DFT results

wurtzite AlN, P substituting for Al, total spin moment of 1 μB in the +1 charge state and 0 μB in the 0 charge state, with a metastable structure in the 0 charge state
functional: HSE06
remark: one charge is never the lowest (negative U); such values missed their lab check
energy released on relaxing charge state +1 from the equilibrium geometry of charge state 0 to its own: 2.09 eV
energy released on relaxing charge state 0 from the equilibrium geometry of charge state +1 to its own: 2.19 eV

β-Ga2O3 (C2/m), F on O's site next to a vacancy of Ga, on the Ga site with 4 O neighbours at a mean 1.84 Å and the O site with 3 Ga neighbours at a mean 1.91 Å, net spin 3 μB at charge +1 and 2 μB at charge 0, in a metastable form at charge 0
functional: HISS
remark: the spin is unsure; such values missed their lab check
energy released on relaxing charge state +1 from the equilibrium geometry of charge state 0 to its own: 1.44 eV
S (q = +1, from the q = 0 geometry): 34
energy of the effective phonon mode at charge +1, 1D configuration coordinate for the +1/0 transition: 37 meV
energy released on relaxing charge state 0 from the equilibrium geometry of charge state +1 to its own: 1.52 eV
S (q = 0, from the q = +1 geometry): 33
energy of the effective phonon mode at charge 0, 1D configuration coordinate for the +1/0 transition: 41 meV

diamond cubic Si (Fd-3m), N on Si's site next to Sn on Si's site, net spin 0 μB at charge +1 and 1 μB at charge 0
functional: HSE06
remark: such values missed their lab check
energy released on relaxing charge state +1 from the equilibrium geometry of charge state 0 to its own: 0.34 eV
S (q = +1, from the q = 0 geometry): 12
energy of the effective phonon mode at charge +1, 1D configuration coordinate for the +1/0 transition: 28 meV
energy released on relaxing charge state 0 from the equilibrium geometry of charge state +1 to its own: 0.11 eV
S (q = 0, from the q = +1 geometry): 6.1
energy of the effective phonon mode at charge 0, 1D configuration coordinate for the +1/0 transition: 18 meV

4H-SiC, vacancy–C complex (V_Si–C_Si), h and k Si sites, moment 0 μB for q = 0 and 1 μB for q = -1, metastable structure for q = -1
functional: DD-r2SCAN
remark: the spin is unsure; may be a broken-symmetry spin state; such values missed their lab check
energy released on relaxing charge state 0 from the equilibrium geometry of charge state -1 to its own: 0.37 eV
S (q = 0, from the q = -1 geometry): 5.7
energy of the effective phonon mode at charge 0, 1D configuration coordinate for the 0/-1 transition: 57 meV
energy released on relaxing charge state -1 from the equilibrium geometry of charge state 0 to its own: 0.33 eV
S (q = -1, from the q = 0 geometry): 5.1
energy of the effective phonon mode at charge -1, 1D configuration coordinate for the 0/-1 transition: 54 meV

cubic Y₂O₃ (Ia-3, #206), Fe substituting for Y, on Y bonded to 6 O at 2.28 Å on average, magnetization 4 μB per cell at charge +1 and 5 μB per cell at charge 0
functional: HISS
remark: such values missed their lab check
energy released on relaxing charge state +1 from the equilibrium geometry of charge state 0 to its own: 1.09 eV
S (q = +1, from the q = 0 geometry): 25
energy of the effective phonon mode at charge +1, 1D configuration coordinate for the +1/0 transition: 39 meV
energy released on relaxing charge state 0 from the equilibrium geometry of charge state +1 to its own: 1.47 eV
S (q = 0, from the q = +1 geometry): 36
energy of the effective phonon mode at charge 0, 1D configuration coordinate for the +1/0 transition: 37 meV

C (Fd-3m, #227), native C interstitial, spin state with total moment 0 μB for defect charge 0 and 1 μB for defect charge -1
functional: HISS
remark: the spin is unsure; may be a broken-symmetry spin state; such values missed their lab check
energy released on relaxing charge state 0 from the equilibrium geometry of charge state -1 to its own: 0.06 eV
S (q = 0, from the q = -1 geometry): 0.66
energy of the effective phonon mode at charge 0, 1D configuration coordinate for the 0/-1 transition: 97 meV
energy released on relaxing charge state -1 from the equilibrium geometry of charge state 0 to its own: 0.06 eV
S (q = -1, from the q = 0 geometry): 0.65
energy of the effective phonon mode at charge -1, 1D configuration coordinate for the 0/-1 transition: 96 meV

zinc-blende CdTe, Re substituting for Cd, total spin moment of 0 μB in the +1 charge state and 1 μB in the 0 charge state, with a metastable structure in the 0 charge state
functional: DD-r2SCAN
remark: a lower electronic state was found; such values missed their lab check
energy released on relaxing charge state +1 from the equilibrium geometry of charge state 0 to its own: 0.26 eV
S (q = +1, from the q = 0 geometry): 25
energy of the effective phonon mode at charge +1, 1D configuration coordinate for the +1/0 transition: 9 meV
energy released on relaxing charge state 0 from the equilibrium geometry of charge state +1 to its own: 0.25 eV
S (q = 0, from the q = +1 geometry): 24
energy of the effective phonon mode at charge 0, 1D configuration coordinate for the +1/0 transition: 9 meV

baddeleyite-type HfO₂, Lu–Lu complex (Lu_Hf–Lu_Hf), spin state with total moment 1 μB for defect charge +1 and 0 μB for defect charge 0
functional: HISS
remark: from an extrapolated curve; such values missed their lab check
energy released on relaxing charge state +1 from the equilibrium geometry of charge state 0 to its own: 1.37 eV
S (q = +1, from the q = 0 geometry): 45